| Compound | Symmetry | System | Functional | Result |
|---|---|---|---|---|
| CuNb<sub>13</sub>O<sub>33</sub> | C2/m | +3% biaxial strain in the (100) plane | WC | calculated minimum direct band gap 1.127 eV |
| Ni<sub>3</sub>Al<sub>5</sub> | C2/m | +3% biaxial strain in the (001) plane | DFT-PBEsol | density of states within about 0.2 eV of the Fermi energy 0.332 states/eV per atom; ΔE vs. the undeformed cell 11.30 meV per atom; avg. in-plane stress (+ = tension) 4.517 GPa |
| C<sub>7</sub>H<sub>10</sub>Se<sub>5</sub> | P1 | - | rVV10 | volume 13 Å3/atom |
| Sc<sub>2</sub>InSe | P6<sub>3</sub>/mmc | - | DFT-PBEsol | density of states within about 0.2 eV of the Fermi energy 0.581 states/eV per atom; G<sub>H</sub> 42.14 GPa; isotropic Young's modulus in the Voigt–Reuss–Hill (VRH) scheme 106.7 GPa; elastic tensor component C<sub>11</sub> 114.8 GPa; elastic tensor component C<sub>12</sub> 46.02 GPa; elastic tensor component C<sub>13</sub> 59.17 GPa |
| AgFeSnSe<sub>4</sub> | Imma | +2% biaxial strain in the (001) plane | TM | net magnetization 0.1 Bohr magnetons per atom |
| Ba<sub>2</sub>Al<sub>2</sub>O<sub>5</sub> | P4/mmm | - | hybrid DFT (HSE06) | density ρ 5.700 g/cm^3; average nearest-neighbour interatomic distance 2.066 angstrom; lattice parameter along the a axis 3.827 angstrom; unit-cell parameter c 8.126 angstrom; average Al-site bond length (5 nearest neighbors) 1.916 angstrom |
| Sr<sub>3</sub>MnN<sub>3</sub> | P6<sub>3</sub>/m | spins alternating (0001) planes | DFT-PBEsol | density of states within about 0.4 eV of the Fermi energy 0.469 states/eV per atom; maximum spin magnetic moment on a single atom 0.989 μ_B; total energy relative to the ferromagnetically initialized calculation -3.43 meV per Mn atom |
| TiTa<sub>2</sub>Mo | Fm-3m | - | DFT (r2SCAN) | volume 17 Å3/atom |